Sr4Li4CuAg3O8 (Pm) by HSE → theoretical bandgap 3.1 eV
TaMoSe4 (Pmma), 2D slab, number of layers: 4 by HISS → theoretical bandgap 0.0 eV
FeAsTe (P2_1/c), (010)-oriented surface, 9.1 Å thick film by HSE → theoretical bandgap 1.1 eV
In2SbBi (I-42d), (110)-oriented surface, 7.0 Å thick film by SCAN → theoretical bandgap 0.2 eV
Rb2TeO2F4 (C2/m) by HSE → theoretical bandgap 5.2 eV
Ir3B2 (Fdd2), (010)-oriented surface, 9.0 Å thick film by r²SCAN → theoretical bandgap 0.0 eV
ScHf2NiCu2Al3 (Amm2), (010)-oriented surface, 22.3 Å thick film by HSE → theoretical bandgap 0.0 eV
InGaAlP3 (Cmc2_1) by PBEsol+D3(BJ) → theoretical bandgap 1.4 eV
Pd2AuIn2 (P4/mbm), (100)-oriented surface, 11.1 Å thick film by GGA-PBEsol → theoretical bandgap 0.0 eV
WMoS3Se (Pmc2_1), 2D slab, 1-layer by r²SCAN+D3(BJ)-ATM → theoretical bandgap 1.8 eV
BaNiSi (P4/nmm) by PBEsol+DMFT → theoretical bandgap 0.0 eV
Sr4BiTe2Br (I4/mmm), (100)-oriented surface, 13.2 Å thick film by HISS+SOC → theoretical bandgap 1.5 eV